Simulation summary

TiN (100) (bare starting surface, added oxygen coverage 8.4 nm⁻²), recoil ejection of N from the surface, kick along the outward normal to the N atom, which has 3 N-Ti bonds to the surface and lies 2.26 Å below the highest atom, 0.71 nm² cell at 0 K, one trajectory after a recoil of 10.14 eV by r²SCAN molecular dynamics -> force pulling the N back (at 93.38 fs) -0.66 eV/Å, force pulling the N back (at 118.64 fs) -0.32 eV/Å, force pulling the N back (at 138.29 fs) -0.06 eV/Å, force pulling the N back (at 157.94 fs) 0.02 eV/Å